Relaxed structures from a DFT study of the etch step *Ir + *OH + HF(g) → *Ir-F + H2O(g) (HF turning OH into H2O; once the site has reacted with 1 HF) on bare IrO2(110)

They can include metastable forms and reference structures, such as a clean host or a free molecule. Learned potentials proposed many of the starting structures, and made any amorphous part.

A slab (FHIr36O72), relaxed in r2SCAN+rVV10 with the first 36 atoms held:
110
Lattice="11.395 0 0 -4.3741 10.5221 0 0 0 25" pbc="T T F"
O 0 0 6
O 8.767 1.754 6
O 6.139 3.507 6
O 3.511 5.261 6
O 0.882 7.015 6
O -1.746 8.768 6
O 2.398 0.747 7.21
Ir 4.383 0.877 7.21
Ir 10.081 0.877 7.21
O 6.369 1.006 7.21
O -0.23 2.501 7.21
Ir 1.755 2.631 7.21
Ir 7.453 2.631 7.21
O 3.741 2.76 7.21
O 8.537 4.255 7.21
Ir -0.873 4.384 7.21
Ir 4.825 4.384 7.21
O 1.113 4.513 7.21
O 5.908 6.008 7.21
Ir 2.196 6.138 7.21
Ir 7.894 6.138 7.21
O -1.516 6.267 7.21
O 3.28 7.762 7.21
Ir -0.432 7.891 7.21
Ir 5.266 7.891 7.21
O 7.251 8.021 7.21
O 0.652 9.516 7.21
Ir -3.06 9.645 7.21
Ir 2.638 9.645 7.21
O 4.623 9.774 7.21
O 0 0 8.419
O 8.767 1.754 8.419
O 6.139 3.507 8.419
O 3.511 5.261 8.419
O 0.882 7.015 8.419
O -1.746 8.768 8.419
O 4.233 0.651 9.12
O 1.641 2.452 9.128
O -1.015 4.178 9.124
O 7.751 5.924 9.126
O 5.13 7.681 9.124
O 2.515 9.469 9.128
O 6.732 1.56 10.275
Ir 3.034 1.683 10.34
O 4.113 3.308 10.275
Ir 0.396 3.443 10.339
O 1.481 5.067 10.275
Ir 9.162 5.196 10.343
O -1.149 6.82 10.28
Ir 6.537 6.948 10.343
O 7.621 8.572 10.28
Ir 3.91 8.701 10.339
O 4.993 10.327 10.274
Ir 1.272 10.462 10.34
O 1.94 0.062 10.433
Ir 8.721 1.685 10.366
O -0.687 1.816 10.44
Ir 6.094 3.441 10.366
O 8.08 3.569 10.445
Ir 3.465 5.192 10.366
O 5.451 5.324 10.445
Ir 0.836 6.948 10.362
O 2.823 7.077 10.441
Ir -1.791 8.7 10.374
O 0.195 8.829 10.433
Ir 6.977 10.453 10.361
O 4.37 0.857 11.563
O 1.814 2.719 11.554
O -0.817 4.468 11.559
O 7.949 6.219 11.567
O 5.321 7.975 11.559
O 2.697 9.733 11.554
O 8.661 1.607 12.315
O 6.036 3.355 12.316
O 3.416 5.107 12.315
O 0.788 6.849 12.31
O -1.849 8.615 12.341
O 6.904 10.371 12.31
O 2.284 0.6 13.462
Ir 4.274 0.714 13.511
Ir 9.968 0.732 13.545
O -0.328 2.353 13.505
Ir 1.658 2.476 13.451
Ir 7.345 2.478 13.548
O 8.436 4.105 13.512
Ir -0.977 4.23 13.461
Ir 4.725 4.227 13.549
O 5.808 5.859 13.513
Ir 2.106 5.979 13.545
Ir 7.792 5.987 13.473
O 3.181 7.616 13.507
Ir -0.495 7.718 13.539
Ir 5.163 7.738 13.461
O 0.559 9.354 13.462
Ir -3.196 9.521 13.538
Ir 2.531 9.496 13.451
O 6.257 0.854 13.583
O 3.643 2.599 13.583
O 1.016 4.357 13.604
O -1.612 6.114 13.629
O 7.147 7.874 13.629
O 4.515 9.625 13.604
O 8.681 1.631 14.707
O 6.065 3.397 14.71
O 3.43 5.134 14.707
O 0.813 6.881 14.706
O 6.922 10.407 14.707
O -1.834 8.637 14.823
F 4.115 0.477 15.424
H -1.381 9.316 15.36

A slab (F2H2Ir36O72), relaxed in r2SCAN+rVV10 with the first 36 atoms held:
112
Lattice="11.395 0 0 -4.3741 10.5221 0 0 0 25" pbc="T T F"
O 0 0 6
O 8.767 1.754 6
O 6.139 3.507 6
O 3.511 5.261 6
O 0.882 7.015 6
O -1.746 8.768 6
O 2.398 0.747 7.21
Ir 4.383 0.877 7.21
Ir 10.081 0.877 7.21
O 6.369 1.006 7.21
O -0.23 2.501 7.21
Ir 1.755 2.631 7.21
Ir 7.453 2.631 7.21
O 3.741 2.76 7.21
O 8.537 4.255 7.21
Ir -0.873 4.384 7.21
Ir 4.825 4.384 7.21
O 1.113 4.513 7.21
O 5.908 6.008 7.21
Ir 2.196 6.138 7.21
Ir 7.894 6.138 7.21
O -1.516 6.267 7.21
O 3.28 7.762 7.21
Ir -0.432 7.891 7.21
Ir 5.266 7.891 7.21
O 7.251 8.021 7.21
O 0.652 9.516 7.21
Ir -3.06 9.645 7.21
Ir 2.638 9.645 7.21
O 4.623 9.774 7.21
O 0 0 8.419
O 8.767 1.754 8.419
O 6.139 3.507 8.419
O 3.511 5.261 8.419
O 0.882 7.015 8.419
O -1.746 8.768 8.419
O 4.249 0.676 9.123
O 1.665 2.479 9.129
O -0.975 4.241 9.127
O 7.761 5.938 9.125
O 5.173 7.742 9.127
O 2.532 9.504 9.129
O 6.745 1.58 10.296
Ir 3.05 1.701 10.345
O 4.126 3.328 10.296
Ir 0.413 3.46 10.338
O 1.493 5.088 10.298
Ir 9.168 5.209 10.345
O -1.147 6.837 10.31
Ir 6.547 6.957 10.345
O 7.636 8.58 10.309
Ir 3.919 8.724 10.338
O 5.007 10.347 10.298
Ir 1.283 10.484 10.345
O 1.955 0.08 10.421
Ir 8.736 1.704 10.366
O -0.671 1.835 10.418
Ir 6.108 3.461 10.367
O 8.094 3.58 10.413
Ir 3.476 5.213 10.366
O 5.455 5.341 10.413
Ir 0.845 6.97 10.361
O 2.834 7.099 10.418
Ir -1.778 8.72 10.377
O 0.206 8.851 10.421
Ir 6.994 10.471 10.361
O 4.383 0.877 11.574
O 1.817 2.721 11.555
O -0.81 4.464 11.552
O 7.839 6.055 11.575
O 5.316 7.98 11.552
O 2.698 9.737 11.555
O 8.697 1.665 12.319
O 6.076 3.413 12.322
O 3.456 5.162 12.319
O 0.84 6.924 12.313
O -1.811 8.671 12.349
O 6.953 10.448 12.313
O 2.322 0.654 13.508
Ir 4.311 0.768 13.53
O -0.29 2.406 13.537
Ir 1.699 2.529 13.459
O 8.484 4.168 13.542
Ir -0.935 4.28 13.454
O 5.848 5.927 13.542
Ir 7.853 6.076 13.501
O -1.552 6.167 13.535
O 3.215 7.671 13.537
Ir -0.446 7.764 13.535
Ir 5.193 7.795 13.454
O 7.173 7.949 13.535
O 0.595 9.41 13.508
Ir -3.173 9.583 13.535
Ir 2.565 9.554 13.459
Ir 10 0.789 13.551
O 6.297 0.915 13.577
Ir 7.385 2.543 13.556
O 3.684 2.658 13.577
Ir 4.77 4.288 13.556
O 1.056 4.41 13.583
Ir 2.147 6.029 13.552
O 4.549 9.682 13.583
O 8.71 1.682 14.715
O 6.096 3.443 14.717
O 3.466 5.181 14.715
O 0.839 6.912 14.714
O 6.943 10.443 14.714
O -1.883 8.563 14.893
F 4.155 0.535 15.444
H -2.652 7.411 15.448
H -1.46 9.198 15.5
F 8.184 6.572 15.582

A slab (F2Ir36O71), relaxed in r2SCAN+rVV10 with the first 36 atoms held:
109
Lattice="11.395 0 0 -4.3741 10.5221 0 0 0 25" pbc="T T F"
O 0 0 6
O 8.767 1.754 6
O 6.139 3.507 6
O 3.511 5.261 6
O 0.882 7.015 6
O -1.746 8.768 6
O 2.398 0.747 7.21
Ir 4.383 0.877 7.21
Ir 10.081 0.877 7.21
O 6.369 1.006 7.21
O -0.23 2.501 7.21
Ir 1.755 2.631 7.21
Ir 7.453 2.631 7.21
O 3.741 2.76 7.21
O 8.537 4.255 7.21
Ir -0.873 4.384 7.21
Ir 4.825 4.384 7.21
O 1.113 4.513 7.21
O 5.908 6.008 7.21
Ir 2.196 6.138 7.21
Ir 7.894 6.138 7.21
O -1.516 6.267 7.21
O 3.28 7.762 7.21
Ir -0.432 7.891 7.21
Ir 5.266 7.891 7.21
O 7.251 8.021 7.21
O 0.652 9.516 7.21
Ir -3.06 9.645 7.21
Ir 2.638 9.645 7.21
O 4.623 9.774 7.21
O 0 0 8.419
O 8.767 1.754 8.419
O 6.139 3.507 8.419
O 3.511 5.261 8.419
O 0.882 7.015 8.419
O -1.746 8.768 8.419
O 4.239 0.66 9.12
O 1.65 2.463 9.129
O -1.009 4.184 9.124
O 7.754 5.928 9.125
O 5.133 7.689 9.124
O 2.522 9.483 9.129
O 6.735 1.566 10.283
Ir 3.038 1.686 10.342
O 4.117 3.313 10.283
Ir 0.4 3.448 10.34
O 1.484 5.073 10.283
Ir 9.166 5.201 10.343
O -1.146 6.826 10.284
Ir 6.541 6.953 10.343
O 7.626 8.577 10.284
Ir 3.913 8.708 10.34
O 4.997 10.332 10.283
Ir 1.273 10.467 10.342
O 1.944 0.066 10.427
Ir 8.725 1.691 10.366
O -0.683 1.822 10.436
Ir 6.098 3.447 10.365
O 8.084 3.575 10.44
Ir 3.468 5.198 10.366
O 5.454 5.329 10.44
Ir 0.837 6.955 10.361
O 2.826 7.084 10.436
Ir -1.788 8.706 10.374
O 0.197 8.835 10.427
Ir 6.984 10.458 10.361
O 4.355 0.834 11.568
O 1.811 2.714 11.556
O -0.813 4.472 11.558
O 7.952 6.225 11.564
O 5.324 7.981 11.558
O 2.693 9.729 11.556
O 8.672 1.623 12.315
O 6.049 3.373 12.314
O 3.426 5.123 12.315
O 0.799 6.878 12.317
O -1.838 8.631 12.344
O 6.926 10.393 12.317
O 2.299 0.613 13.498
Ir 4.29 0.737 13.526
Ir 9.975 0.745 13.548
O -0.316 2.364 13.517
Ir 1.671 2.486 13.456
Ir 7.357 2.496 13.546
O 8.448 4.121 13.515
Ir -0.964 4.241 13.46
Ir 4.737 4.244 13.546
O 5.819 5.876 13.515
Ir 2.115 5.989 13.548
Ir 7.803 6.002 13.47
O 3.186 7.63 13.517
Ir -0.48 7.725 13.53
Ir 5.168 7.752 13.461
O 0.565 9.373 13.498
Ir -3.196 9.537 13.53
Ir 2.536 9.512 13.456
O 6.269 0.874 13.563
O 3.657 2.617 13.563
O 1.028 4.367 13.595
O -1.598 6.124 13.613
O 7.15 7.89 13.613
O 4.52 9.64 13.595
O 8.688 1.646 14.707
O 6.078 3.417 14.705
O 3.442 5.148 14.707
O 0.819 6.882 14.705
O 6.923 10.413 14.705
F -1.846 8.619 14.811
F 4.243 0.667 15.424

A slab (F2Ir36O71), relaxed in r2SCAN+rVV10 with the first 36 atoms held:
109
Lattice="11.395 0 0 -4.3741 10.5221 0 0 0 25" pbc="T T F"
O 0 0 6
O 8.767 1.754 6
O 6.139 3.507 6
O 3.511 5.261 6
O 0.882 7.015 6
O -1.746 8.768 6
O 2.398 0.747 7.21
Ir 4.383 0.877 7.21
Ir 10.081 0.877 7.21
O 6.369 1.006 7.21
O -0.23 2.501 7.21
Ir 1.755 2.631 7.21
Ir 7.453 2.631 7.21
O 3.741 2.76 7.21
O 8.537 4.255 7.21
Ir -0.873 4.384 7.21
Ir 4.825 4.384 7.21
O 1.113 4.513 7.21
O 5.908 6.008 7.21
Ir 2.196 6.138 7.21
Ir 7.894 6.138 7.21
O -1.516 6.267 7.21
O 3.28 7.762 7.21
Ir -0.432 7.891 7.21
Ir 5.266 7.891 7.21
O 7.251 8.021 7.21
O 0.652 9.516 7.21
Ir -3.06 9.645 7.21
Ir 2.638 9.645 7.21
O 4.623 9.774 7.21
O 0 0 8.419
O 8.767 1.754 8.419
O 6.139 3.507 8.419
O 3.511 5.261 8.419
O 0.882 7.015 8.419
O -1.746 8.768 8.419
O 4.246 0.671 9.125
O 1.619 2.424 9.124
O -0.98 4.234 9.129
O 7.751 5.924 9.12
O 5.168 7.734 9.129
O 2.499 9.441 9.124
O 6.743 1.565 10.277
Ir 3.03 1.694 10.342
O 4.113 3.319 10.277
Ir 0.403 3.446 10.34
O 1.485 5.073 10.285
Ir 9.157 5.206 10.343
O -1.153 6.829 10.29
Ir 6.549 6.946 10.343
O 7.63 8.571 10.29
Ir 3.91 8.709 10.34
O 4.997 10.333 10.285
Ir 1.284 10.463 10.342
O 1.948 0.069 10.446
Ir 8.727 1.691 10.364
O -0.681 1.821 10.435
Ir 6.097 3.445 10.361
O 8.084 3.571 10.42
Ir 3.468 5.201 10.364
O 5.451 5.328 10.42
Ir 0.836 6.956 10.363
O 2.825 7.085 10.435
Ir -1.785 8.71 10.378
O 0.198 8.84 10.447
Ir 6.985 10.457 10.363
O 4.445 0.969 11.562
O 1.811 2.718 11.558
O -0.823 4.461 11.556
O 7.865 6.095 11.568
O 5.318 7.968 11.556
O 2.697 9.73 11.557
O 8.673 1.626 12.315
O 6.048 3.372 12.312
O 3.428 5.125 12.315
O 0.798 6.875 12.319
O -1.834 8.636 12.347
O 6.924 10.39 12.319
O 2.298 0.613 13.547
Ir 4.285 0.73 13.468
Ir 9.971 0.741 13.549
O -0.329 2.367 13.522
Ir 1.656 2.488 13.461
Ir 7.353 2.493 13.545
O 8.44 4.12 13.49
Ir -0.977 4.246 13.456
Ir 4.736 4.239 13.545
O 5.821 5.868 13.491
Ir 2.113 5.984 13.549
Ir 7.806 6.006 13.525
O 3.195 7.619 13.522
Ir -0.481 7.72 13.532
Ir 5.178 7.742 13.456
O 0.566 9.372 13.547
Ir -3.199 9.534 13.532
Ir 2.544 9.499 13.461
O 6.276 0.863 13.582
O 3.644 2.619 13.582
O 1.012 4.373 13.591
O -1.604 6.128 13.57
O 7.156 7.886 13.57
O 4.531 9.628 13.591
O 8.678 1.632 14.706
O 6.036 3.353 14.702
O 3.433 5.132 14.706
O 0.822 6.885 14.707
O 6.923 10.416 14.707
F -1.823 8.653 14.816
F 7.772 5.954 15.423

A slab (F2Ir36O71), relaxed in r2SCAN+rVV10 with the first 36 atoms held:
109
Lattice="11.395 0 0 -4.3741 10.5221 0 0 0 25" pbc="T T F"
O 0 0 6
O 8.767 1.754 6
O 6.139 3.507 6
O 3.511 5.261 6
O 0.882 7.015 6
O -1.746 8.768 6
O 2.398 0.747 7.21
Ir 4.383 0.877 7.21
Ir 10.081 0.877 7.21
O 6.369 1.006 7.21
O -0.23 2.501 7.21
Ir 1.755 2.631 7.21
Ir 7.453 2.631 7.21
O 3.741 2.76 7.21
O 8.537 4.255 7.21
Ir -0.873 4.384 7.21
Ir 4.825 4.384 7.21
O 1.113 4.513 7.21
O 5.908 6.008 7.21
Ir 2.196 6.138 7.21
Ir 7.894 6.138 7.21
O -1.516 6.267 7.21
O 3.28 7.762 7.21
Ir -0.432 7.891 7.21
Ir 5.266 7.891 7.21
O 7.251 8.021 7.21
O 0.652 9.516 7.21
Ir -3.06 9.645 7.21
Ir 2.638 9.645 7.21
O 4.623 9.774 7.21
O 0 0 8.419
O 8.767 1.754 8.419
O 6.139 3.507 8.419
O 3.511 5.261 8.419
O 0.882 7.015 8.419
O -1.746 8.768 8.419
O 4.242 0.666 9.122
O 1.66 2.477 9.13
O -0.975 4.244 9.13
O 7.753 5.927 9.122
O 5.175 7.744 9.13
O 2.532 9.498 9.13
O 6.741 1.573 10.29
Ir 3.044 1.694 10.344
O 4.121 3.321 10.29
Ir 0.405 3.454 10.341
O 1.487 5.08 10.285
Ir 9.16 5.211 10.345
O -1.15 6.834 10.304
Ir 6.552 6.951 10.345
O 7.634 8.576 10.304
Ir 3.916 8.715 10.341
O 5.002 10.338 10.285
Ir 1.278 10.475 10.344
O 1.949 0.074 10.431
Ir 8.732 1.696 10.364
O -0.676 1.828 10.417
Ir 6.102 3.453 10.361
O 8.088 3.576 10.416
Ir 3.47 5.207 10.364
O 5.454 5.334 10.416
Ir 0.836 6.966 10.363
O 2.829 7.092 10.417
Ir -1.782 8.715 10.376
O 0.202 8.843 10.431
Ir 6.993 10.46 10.363
O 4.365 0.849 11.57
O 1.806 2.709 11.558
O -0.823 4.46 11.56
O 7.867 6.097 11.572
O 5.316 7.967 11.56
O 2.691 9.722 11.558
O 8.684 1.642 12.314
O 6.06 3.389 12.312
O 3.439 5.142 12.314
O 0.831 6.883 12.297
O 6.919 10.425 12.296
O -1.825 8.651 12.357
O 2.316 0.633 13.518
Ir 4.305 0.76 13.53
Ir 9.991 0.765 13.55
O -0.307 2.39 13.529
Ir 1.681 2.509 13.462
Ir 7.37 2.519 13.546
O 8.459 4.142 13.499
Ir -0.957 4.271 13.465
Ir 4.753 4.265 13.546
O 5.834 5.893 13.499
Ir 2.128 6.012 13.55
Ir 7.819 6.026 13.532
O 3.207 7.649 13.529
Ir -0.478 7.756 13.539
Ir 5.193 7.77 13.465
O 0.577 9.396 13.518
Ir 2.554 9.53 13.462
Ir -3.167 9.551 13.538
O 6.287 0.893 13.559
O 3.667 2.641 13.559
O 1.033 4.393 13.593
O -1.59 6.157 13.588
O 7.178 7.91 13.587
O 4.542 9.655 13.593
O 8.698 1.661 14.698
O 6.066 3.399 14.696
O 3.451 5.162 14.698
O 0.822 6.912 14.704
O 6.949 10.428 14.704
F 4.234 0.652 15.428
F 7.811 6.015 15.433
